Calculated properties

1. AlCl3 on OCH3-functionalized α-cristobalite SiO2(101) (4.9 OCH3 per nm²), molecular adsorption, coverage 0.61 nm⁻²: ωB97M-V//r2SCAN+rVV10 (remark: not checked against measurements; at best metastable, as a reacted form is lower in r2SCAN+rVV10) adsorption energy (against half a free Al2Cl6 molecule) -1.01 eV
2. atomic O on the Si-terminated MnP-type RhSi(011) surface, axes b < a < c, 1.3 O atoms/nm², most stable site: r2SCAN+rVV10 on rescaled rev-vdW-DF2 geometries (remark: the same calculation in rev-vdW-DF2 missed its lab check on pure metals) adsorption energy (O taken from gaseous H2O minus H2, negative if exothermic) 0.12 eV
3. H-covered 2×2 AlN(0001) with adsorbed N adatoms, reaction GaCl(g) → GaCl* (adsorption of a growth species), 1.00 nm² supercell: rev-vdW-DF2//r2SCAN+rVV10 (remark: not checked against measurements; a bond of the slab itself opens) adsorption energy (negative if bound) -0.88 eV
4. H adatom on the mixed Al/Ni-terminated NiAl(110) surface, hydrogen coverage of 1.4 nm⁻², most stable position: BEEF-vdW on rescaled rev-vdW-DF2 geometries (remark: the same calculation in rev-vdW-DF2 missed its lab check on pure metals) adsorption energy (H taken from gaseous ½ H2, negative if exothermic) -0.16 eV
5. AlCl3/aminated m-HfO2(001) (3.8 μ-NH2 and 3.8 μ-OH per nm²), molecular adsorption, coverage 0.95 nm⁻²: HSE06-D3//r2SCAN+rVV10 (remark: not checked against measurements; the surface is metastable, as it has a lower form) adsorption energy (against half a free Al2Cl6 molecule) -2.09 eV
6. atomic P on the Ni/Si-terminated NiSi(111) surface, axes b < a < c, 1.3 P atoms/nm², most stable site: r2SCAN+rVV10 on rescaled rev-vdW-DF2 geometries (remark: the same calculation in rev-vdW-DF2 missed its lab check on pure metals) adsorption energy (P taken from gaseous PH3 minus 3/2 H2, negative if exothermic) -1.30 eV
7. atomic P on the Al-terminated γ-TiAl(110) surface, indices of the four-atom cell, 1.5 P atoms/nm², most stable site: BEEF-vdW on rescaled rev-vdW-DF2 geometries (remark: the same calculation in rev-vdW-DF2 missed its lab check on pure metals) adsorption energy (P taken from gaseous PH3 minus 3/2 H2, negative if exothermic) -1.41 eV
8. one argon atom on suspended defect-free monolayer 1H-MoS2: RPBE-D3(0) on r2SCAN+rVV10 geometries (remark: r2SCAN+rVV10 missed its lab check on the few such cases measured) adsorption energy (in its physisorption well, negative if bound) -0.093 eV
9. AlMe2Cl adsorbed on bare β-Mo2N(001), coverage 0.69 per nm², intact: vdW-DF2 (remark: the same calculation in r2SCAN+rVV10 missed its lab check; the surface is metastable, as it has a lower form) adsorption energy (against half a free [AlMe2Cl]2 molecule) -0.94 eV
10. B* on Pt(111), boron coverage of 2.1 nm⁻², most stable position: r2SCAN+rVV10 on rescaled rev-vdW-DF2 geometries (remark: the same calculation in rev-vdW-DF2 missed its lab check on pure metals) adsorption energy (B taken from gaseous BH3 minus 3/2 H2, negative if exothermic) -1.69 eV
11. O* on Ru(0001), oxygen coverage of 1.7 nm⁻², most stable position: BEEF-vdW on rescaled rev-vdW-DF2 geometries (remark: the same calculation in rev-vdW-DF2 missed its lab check on pure metals) adsorption energy (O taken from gaseous H2O minus H2, negative if exothermic) -0.45 eV
12. AlMe2Cl adsorbed on fluorinated bixbyite Y2O3(111), with 9.3 F per nm², molecular adsorption, coverage 0.52 nm⁻²: RPBE-D3//r2SCAN+rVV10 (remark: not checked against measurements; one of several forms of this termination) adsorption energy (against half a free [AlMe2Cl]2 molecule) -1.48 eV
13. BH3 adsorbed on bare Cu(111), coverage 1.14 per nm², intact: r2SCAN+rVV10 (remark: this method missed its lab check) adsorption energy (against half a free B2H6 molecule) -0.61 eV
14. AlMe2Cl adsorbed on Si0.5Ge0.5(100), with OH on each dimer's Si and H on its Ge, on alternate sides of the row, molecular adsorption, coverage 0.82 nm⁻²: ωB97M-V//r2SCAN+rVV10 (remark: not checked against measurements; one random arrangement of the alloy) adsorption energy (against half a free [AlMe2Cl]2 molecule) -0.95 eV
15. clean Si(001)-2×1, reaction Sb2(g) → Sb2* (adsorption of a growth species), 2.36 nm² cell: RPBE//r2SCAN+rVV10 (remark: not checked against measurements) adsorption energy (negative if bound) -3.48 eV
16. AlMe2Cl adsorbed on bare 4H-SiC(11-20), molecular adsorption, coverage 0.93 nm⁻²: HSE06-D3//r2SCAN+rVV10 (remark: the same calculation in r2SCAN+rVV10 missed its lab check) adsorption energy (against half a free [AlMe2Cl]2 molecule) -3.04 eV
17. H-covered 2×2 GaN(0001) with adsorbed N adatoms, reaction AlCH3(g) → AlCH3* (adsorption of a growth species), 1.05 nm² supercell: r2SCAN+rVV10 (remark: not checked against measurements; a bond of the slab itself opens; includes a rearrangement of the surface) adsorption energy (negative if bound) -3.39 eV
18. one helium atom on suspended defect-free monolayer 1H-WSe2: HSE06-D3(BJ) on r2SCAN+rVV10 geometries (remark: r2SCAN+rVV10 missed its lab check on the few such cases measured) adsorption energy (in its physisorption well, negative if bound) -0.012 eV, energy relative to the free gas (in its well within the opening) 4.72 eV
19. one Ne atom on free-standing monolayer h-BN with a divacancy: r2SCAN+rVV10 (remark: r2SCAN+rVV10 missed its lab check on the few such cases measured) adsorption energy (in its physisorption well, negative if bound) -0.054 eV, energy relative to the free gas (in its well within the opening) -0.060 eV
20. one H2 molecule on free-standing monolayer 1H-MoS2 with two S vacancies, one in each face and as close as they can be: RPBE-D3(0) on r2SCAN+rVV10 geometries (remark: r2SCAN+rVV10 missed its lab check on the few such cases measured; the molecule can also react with the sheet) adsorption energy (in its physisorption well, negative if bound) -0.084 eV
21. AlCl3 on clean Cu2O(111), molecular adsorption, coverage 0.81 nm⁻²: rev-vdW-DF2//r2SCAN+rVV10 (remark: not checked against measurements; distant slab atoms move, so it may depend on the cell's size; the surface is metastable, as it has a lower form) adsorption energy (against half a free Al2Cl6 molecule) -2.47 eV
22. one He atom on free-standing graphene with a Stone-Wales defect: rev-vdW-DF2 on r2SCAN+rVV10 geometries (remark: r2SCAN+rVV10 missed its lab check on the few such cases measured) adsorption energy (in its physisorption well, negative if bound) -0.023 eV
23. AlCl3 adsorbed on hydroxylated α-Al2O3(0001), with 15.3 bridging OH per nm², coverage 0.73 per nm², intact: RPBE-D3//r2SCAN+rVV10 (remark: not checked against measurements) adsorption energy (against half a free Al2Cl6 molecule) -1.79 eV
24. Al(CH3)3 on H-capped Ge(111) (one H per top Ge), molecular adsorption, coverage 0.80 nm⁻²: rev-vdW-DF2//r2SCAN+rVV10 (remark: not checked against measurements) adsorption energy (against half a free Al2Me6 molecule) 0.01 eV
25. O/TaSi2(10-12) (Si-terminated surface), oxygen coverage of 1.0 nm⁻², most stable position: BEEF-vdW on rescaled rev-vdW-DF2 geometries (remark: the same calculation in rev-vdW-DF2 missed its lab check on pure metals) adsorption energy (O taken from gaseous H2O minus H2, negative if exothermic) -1.40 eV
26. AlMe3 adsorbed on GaAs(110), with one OH on each top Ga and one H on each top As, molecular adsorption, coverage 0.74 nm⁻²: r2SCAN+rVV10 (remark: not checked against measurements; the surface is metastable, as it has a lower form; at best metastable, as a reacted form is lower in r2SCAN+rVV10) adsorption energy (against half a free Al2Me6 molecule) -1.04 eV
27. AlMe2Cl adsorbed on bare C54-TiSi2(001), molecular adsorption, coverage 0.64 nm⁻²: r2SCAN+rVV10 (remark: not checked against measurements; the thin slab distorts; the surface is metastable, as it has a lower form; at best metastable, as a reacted form is lower in r2SCAN+rVV10) adsorption energy (against half a free [AlMe2Cl]2 molecule) -1.48 eV
28. AlMe2Cl adsorbed on Co(0001), with a full layer of H in fcc hollows, molecular adsorption, coverage 1.19 nm⁻²: rev-vdW-DF2 (remark: not checked against measurements) adsorption energy (against half a free [AlMe2Cl]2 molecule) 0.15 eV
29. C* on W(110), carbon coverage of 1.8 nm⁻², most stable position: RPBE on rescaled rev-vdW-DF2 geometries (remark: the same calculation in rev-vdW-DF2 missed its lab check on pure metals) adsorption energy (C taken from gaseous CH4 minus 2 H2, negative if exothermic) 1.15 eV
30. one CO molecule on free-standing pristine graphene: rev-vdW-DF2 on r2SCAN+rVV10 geometries (remark: r2SCAN+rVV10 missed its lab check on the few such cases measured) adsorption energy (in its physisorption well, negative if bound) -0.126 eV
31. AlCl3 adsorption complex on clean Mo(110), molecular adsorption, coverage 0.89 nm⁻²: rev-vdW-DF2 (remark: the same calculation in r2SCAN+rVV10 missed its lab check; at best metastable, as a reacted form is lower in r2SCAN+rVV10) adsorption energy (against half a free Al2Cl6 molecule) -1.91 eV
32. free-standing monolayer h-BN with one H-functionalized pore (six-atom ring vacancy, one H at each of the 6 rim sites) and a single O2 molecule on the sheet: rev-vdW-DF2 on r2SCAN+rVV10 geometries (remark: r2SCAN+rVV10 missed its lab check on the few such cases measured; the molecule can also react with the sheet) adsorption energy (in its physisorption well, negative if bound) -0.102 eV